Calculations on Pt3 Sc2 Zr1 [Immm] with SevenNet-l3i5 (machine-learned potential) yield a formation energy per atom of -1.18 eV atom⁻¹.
Calculations on Sb2Se3 (antimony selenide) [P-3m1] with r²SCAN-L (remark: doubtful: it includes the strain energy of another functional's geometry) yield a formation energy per atom of -0.24 eV atom⁻¹. When Sb2Se3 (orthorhombic, Pnma) is measured, the formation enthalpy is -127 kJ/mol.
With OFR2, we obtain for Al7 Sb1 [P-6m2] a formation energy per atom of 0.16 eV atom⁻¹.
Calculations on MgZn3STe3 [Pmm2] with SCAN (remark: doubtful: it includes the strain energy of another functional's geometry) yield a formation energy per atom of -0.72 eV atom⁻¹.